First-principles data

| Compound | System | Functional | Remark | Smallest bonded Zn–F distance [Å] | Largest bonded Zn–F distance [Å] | d(Zn–O) [Å] | Zn–O bond length to the adsorbate [Å] |
|---|---|---|---|---|---|---|---|
| fluorinated wurtzite ZnO(10-10), with 11.9 F per nm² | surface Zn atom (bonded to 3 F and O, and to O of the adsorbate; 1.3 Å below the adsorbate-free surface's top heavy atom) beside reacted hexafluoroacetylacetone (enol) (split into C5HF6O2 (on Zn) and H (on O)), coverage 0.75 per nm² | r2SCAN+rVV10 | the surface is metastable, as it has a lower form; other products may be lower | 1.94 | 2.19 | 2.04 | 2.10 |